Simulation summary

With r2SCAN+rVV10, we obtain for the band of the umbrella of CH3 bonded to In (2 modes per cell) at the reacting site after the step O-H* + InMe3 → O-InMe2* + CH4 on α-cristobalite SiO2(101) with 4.9 single silanols per nm² (1.6 nm² cell) (remark: not checked against measurements; the product may have lower forms) an infrared intensity (per cell, field normal to the surface) of 1.5 km/mol.
Calculations on the band of the antisymmetric B-H stretch of BH2 bonded to two Ge (one mode per cell) at the reacting site after the step BH3(g) + H* → BH2* + H2(g) (at a surface Ge atom next to Ge) on H-terminated Si(001)-(2×1) (2.4 nm² cell) with rev-vdW-DF2 (remark: not checked against measurements; the product may have lower forms) yield an infrared intensity (per cell, field normal to the surface) of 0.0 km/mol.